DFT results

Formula; Space group; Functional; Remark; Result
monoclinic C₂H₄Ba₂F₂O₆S₂; #14; r2SCAN+rVV10; -; bulk modulus 43 GPa
K3GaTe3; P21/c; r2SCAN+rVV10; -; "elastic constant (C11) 27.9 GPa; elastic constant (C12) 6.3 GPa; elastic constant (C13) 15.7 GPa; elastic constant (C22) 19.2 GPa; elastic constant (C23) 10.7 GPa; elastic constant (C33) 30.7 GPa"
monoclinic PtLa₆S₅; #12; r2SCAN+rVV10; metallic, and in good metals electrons carry most of the heat; "bulk over shear modulus 2.15; longitudinal sound speed 4.56 km/s; transverse sound speed 2.44 km/s; mean sound speed 2.73 km/s; Debye temperature 275 K; minimum lattice thermal conductivity 0.60 W/(m K)"
NaTl2AsO4; P21/m; r2SCAN; -; "quadrupole coupling size (As) 9.72 MHz; highest NQR line (As) 4.94 MHz"